Calculated properties

[rev-vdW-DF2] ZrSe₂I₂ [#2]: orientationally averaged effective hole mass (harmonic average) = 0.906 m_e
[rev-vdW-DF2] TlCdSbBr₆ [#149]: orientationally averaged effective hole mass (harmonic average) = 1.899 m_e
[DFT-PBEsol] NaCrSe₂ [#160]: orientationally averaged effective hole mass (harmonic average) = 3.898 m_e
[DFT (r2SCAN)] LiNaPb2Br4Cl2 [P1]: orientationally averaged effective hole mass (harmonic average) = 1.280 m_e, E_mix (ref. LiNaPb₂Cl₆ and LiNaPb₂Br₆, both R3) = 4.928 meV per atom
[rVV10] ordered PbSnSeS₀.₅Te₀.₅ [#38]: orientationally averaged effective hole mass (harmonic average) = 0.169 m_e, largest normal-mode wavenumber at the simulation cell's Brillouin-zone center = 181.8 cm-1
[BLYP] LiScIrSb [#216]: orientationally averaged effective hole mass (harmonic average) = 0.313 m_e
[DFT (LDA)] Mg2Cd2SeTe3 [Amm2]: orientationally averaged effective hole mass (harmonic average) = 0.287 m_e, VRH shear modulus G = 13.02 GPa, E_VRH = 35.81 GPa, largest normal-mode wavenumber at the simulation cell's Brillouin-zone center = 293.8 cm-1, E_mix (ref. Cd₄SeTe₃ and Mg₄SeTe₃, both Amm2) = -3.390 meV per atom, Poisson's ratio νH in the Hill approximation = 0.375
[DFT (r2SCAN)] Y₃ScIn₂N₆ [#47]: orientationally averaged effective hole mass (harmonic average) = 0.371 m_e, VRH shear modulus G = 113.8 GPa, E_VRH = 281.3 GPa, E_mix (ref. YScN₂ and YInN₂, both Pmmm) = 18.78 meV per atom, Poisson's ratio νH in the Hill approximation = 0.235, vL (polycrystal) = 7.164 km s⁻¹
[DFT-PBEsol] ordered In₀.₆Ga₀.₄P₀.₈Sb₀.₂ [#8]: orientationally averaged effective hole mass (harmonic average) = 0.092 m_e, VRH shear modulus G = 35.16 GPa, E_VRH = 89.55 GPa, Poisson's ratio νH in the Hill approximation = 0.274, HV (empirical estimate) = 5.309 GPa
[DFT (r2SCAN)] Ba₂SiSe₅ [#8]: orientationally averaged effective hole mass (harmonic average) = 0.830 m_e
[DFT (r2SCAN)] Ca₆Si₂SO [#12]: orientationally averaged effective hole mass (harmonic average) = 0.254 m_e, VRH shear modulus G = 24.75 GPa, E_VRH = 63.93 GPa, Poisson's ratio νH in the Hill approximation = 0.292, vL (polycrystal) = 5.990 km s⁻¹, speed of sound (shear waves, polycrystal) = 3.249 km s⁻¹
[DFT (LDA)] Au₃VSe₄ [#215]: orientationally averaged effective hole mass (harmonic average) = 0.422 m_e